Computed values

Silicon substituting for arsenic (Si_{As}) in AgAsCaO4 [#63] (1 in 4) was studied in r²SCAN, where its lattice constant a equals 5.840 Å, its lattice parameter b equals 9.318 Å, its c-axis lattice parameter equals 6.970 Å, its mean distance between the dopant and its 4 nearest neighbours equals 1.642 Å and its volume change per atom equals -2.278 %.
Within r²SCAN, Al3AuCuNiZr3 [#143] is found to have a lattice constant a of 6.637 Å and a c-axis lattice parameter of 4.001 Å.
Silicon substituting for phosphorus (Si_{P}) (site 1 of 2) in PSr [#189] (1 in 18) was studied in r²SCAN, where its lattice constant a equals 8.090 Å, its c-axis lattice parameter equals 6.076 Å, its average nearest-neighbor distance at the doped site equals 2.253 Å and its volume change per atom equals 0.749 %.
Within r²SCAN, strontium substituting for tungsten (Sr_{W}) in delta-NW (1 in 18) is found to have a lattice constant a of 2.876 Å, a c-axis lattice parameter of 2.952 Å, a mean distance between the dopant and its 6 nearest neighbours of 2.397 Å and a volume change per atom of 3.819 %.